Within LAK on r2SCAN geometries, a Ga atom (bonded to 4 O at 1.84 to 1.86 Å) in low-density non-crystalline InGaZnO4 (mass density 5.53 g/cm³) (pristine structure from quench run 8) (remark: such values missed their lab check; a learned potential made the glass; the sign means little, as η is near 1) is found to have a quadrupole coupling C_Q of ⁷¹Ga of -6.9 MHz.